Calculated properties

Compound & Symmetry & Method & Result & lab value \\
\hline
La$_2$PNSe$_4$ & No. 4 & r2SCAN+rVV10 & density ρ 5.37 g/cm3; signed distance to the hull of all other phases (positive above) 181 meV per atom; cohesive energy 4.90 eV atom⁻¹ & - \\
triclinic bismuth orthoniobate & - & r²SCAN & density ρ 7.36 g/cm3; signed distance to the hull of all other phases (positive above) 8 meV per atom; cohesive energy 5.64 eV atom⁻¹ & BiNbO4 (phase not stated): density 7.297 g/cm³ (from XRD lattice parameters) \\
Ba$_2$V$_2$Se$_5$ & No. 62 & r²SCAN & density ρ 4.94 g/cm3; signed distance to the hull of all other phases (positive above) 114 meV per atom; cohesive energy 4.40 eV atom⁻¹; Fermi-level density of states 0.41 per eV per atom & - \\
Nb$_7$C$_2$ & No. 12 & r²SCAN & density ρ 7.96 g/cm3; signed distance to the hull of all other phases (positive above) 96 meV per atom; cohesive energy 6.99 eV atom⁻¹; Fermi-level density of states 0.53 per eV per atom & - \\